First-principles data

MnPd$_2$ (Cmcm, No. 63) was studied in MACE-MPA-0 (machine-learned potential) (remark: not the ground state), where its lowest zone-center optical phonon frequency (negative if imaginary) equals 15.11 1/cm.

Ti$_2$RuNi$_2$Ga$_5$ (P4/mmm, No. 123) was studied in PET-OMat-S (machine-learned potential), where its lowest zone-center optical phonon frequency (negative if imaginary) equals 63.63 1/cm.

Within PET-OMat-S+D3(BJ) (machine-learned potential), RbLiSe (P4/nmm, No. 129) is found to have a lowest zone-center optical phonon frequency (negative if imaginary) of 70.92 1/cm.

PtCu$_5$ (P2/m, No. 10) was studied in MACE-MPA-0 (machine-learned potential), where its lowest zone-center optical phonon frequency (negative if imaginary) equals 73.12 1/cm.

Within PET-OMat-S (machine-learned potential), ZnPd2In (P4/mmm) is found to have a lowest zone-center optical phonon frequency (negative if imaginary) of 86.97 1/cm.

Within DFT (PBEsol), PtCo$_5$ (P$\bar{6}$2m, No. 189) is found to have a lowest zone-center optical phonon frequency (negative if imaginary) of 153.8 1/cm.

CdMnSe$_2$ (R3m, No. 160) was studied in SevenNet-0+D3(BJ) (machine-learned potential) (remark: not the ground state), where its lowest zone-center optical phonon frequency (negative if imaginary) equals 35.58 1/cm.

MgZn$_3$Se$_3$Te (Amm2, No. 38) was studied in DFT (PBEsol), where its lowest zone-center optical phonon frequency (negative if imaginary) equals 47.53 1/cm.

Within MACE-MPA-0 (machine-learned potential), Fe2Rh2Pd3 (R3m) is found to have a lowest zone-center optical phonon frequency (negative if imaginary) of 47.87 1/cm.

Within vdW-DF2, Cs$_3$Au$_2$I (P4/mmm, No. 123) is found to have a lowest zone-center optical phonon frequency (negative if imaginary) of 25.82 1/cm.

Al$_6$AsS$_4$ (Cmcm, No. 63) was studied in r2SCAN meta-GGA, where its lowest zone-center optical phonon frequency (negative if imaginary) equals -65.41 1/cm.

InCdTiCl$_6$ (P312, No. 149) was studied in SevenNet-l3i5 (machine-learned potential), where its lowest zone-center optical phonon frequency (negative if imaginary) equals 32.38 1/cm.

Within MACE-MPA-0+D3(BJ) (machine-learned potential), Hf$_2$Zr$_2$S$_7$Se (P3m1, No. 156) is found to have a lowest zone-center optical phonon frequency (negative if imaginary) of 14.19 1/cm.

MgHf$_3$Ir$_2$NiIn$_2$ (Amm2, No. 38) was studied in SevenNet-0 (machine-learned potential) (remark: doubtful: it relaxed to a cell whose proportions differ from the given one's by over 8%), where its lowest zone-center optical phonon frequency (negative if imaginary) equals 50.11 1/cm.

C$_{14}$H$_{16}$Ag$_2$N$_6$O$_8$ (P$\bar{1}$, No. 2) was studied in r2SCAN+D3(BJ), where its lowest zone-center optical phonon frequency (negative if imaginary) equals -59.24 1/cm.

Within MACE-MPA-0 (machine-learned potential), Nb$_2$TiGeC$_4$ (P3m1, No. 156) is found to have a lowest zone-center optical phonon frequency (negative if imaginary) of 71.80 1/cm.

Zr2Ag2Tl3Sn (Fmmm) was studied in SevenNet-0 (machine-learned potential), where its lowest zone-center optical phonon frequency (negative if imaginary) equals 10.91 1/cm.

Pb$_3$ZnSe$_2$Te$_2$ (Pmm2, No. 25) was studied in DFT (PBEsol), where its lowest zone-center optical phonon frequency (negative if imaginary) equals 26.10 1/cm.

Within r2SCAN meta-GGA, Mn2Rh3Ge (P-3m1) is found to have a lowest zone-center optical phonon frequency (negative if imaginary) of 149.6 1/cm.

YSn$_3$N$_4$ (P6$_3$/mmc, No. 194) was studied in HSE06 hybrid DFT, where its lowest zone-center optical phonon frequency (negative if imaginary) equals -56.38 1/cm.

Ba$_4$Cu$_8$SnBiAs$_6$ (I$\bar{4}$2m, No. 121) was studied in PET-OMat-S (machine-learned potential), where its lowest zone-center optical phonon frequency (negative if imaginary) equals 42.95 1/cm.

Within DFT (PBEsol), RuCu$_4$Al$_5$ (C2/m, No. 12) is found to have a lowest zone-center optical phonon frequency (negative if imaginary) of 77.04 1/cm.

Within SevenNet-0 (machine-learned potential), BaCaZrTiO$_6$ (P4mm, No. 99) is found to have a lowest zone-center optical phonon frequency (negative if imaginary) of 40.05 1/cm.

Ag$_2$Cu$_5$ (I4/mmm, No. 139) (started as I4/mmm) was studied in DFT (PBEsol), where its lowest zone-center optical phonon frequency (negative if imaginary) equals 73.75 1/cm.

MnPt$_4$Ni$_5$ (P4/m, No. 83) was studied in SevenNet-0 (machine-learned potential), where its lowest zone-center optical phonon frequency (negative if imaginary) equals 88.27 1/cm.

Within r2SCAN meta-GGA, AuRhS2 (P2/c) is found to have a lowest zone-center optical phonon frequency (negative if imaginary) of 56.85 1/cm.

TaAlSi (P3$_1$12, No. 151) was studied in HSE06 hybrid DFT, where its lowest zone-center optical phonon frequency (negative if imaginary) equals 92.17 1/cm.

BaSbH (P1, No. 1) was studied in SevenNet-0 (machine-learned potential), where its lowest zone-center optical phonon frequency (negative if imaginary) equals 60.34 1/cm.

Cs$_2$BaCd$_2$S$_4$ (C2/m, No. 12) was studied in SevenNet-0 (machine-learned potential), where its lowest zone-center optical phonon frequency (negative if imaginary) equals 34.37 1/cm.

Within DFT (PBEsol), HgGa$_2$Te$_2$Se$_2$ (P1, No. 1) is found to have a lowest zone-center optical phonon frequency (negative if imaginary) of 43.27 1/cm.

Within PET-OMat-S (machine-learned potential), CoNiCu$_3$ (Imm2, No. 44) is found to have a lowest zone-center optical phonon frequency (negative if imaginary) of 101.0 1/cm.

Ag$_2$InAlS$_2$TeSe (P1, No. 1) was studied in PET-MAD-S 1.6 (machine-learned potential), where its lowest zone-center optical phonon frequency (negative if imaginary) equals 26.63 1/cm.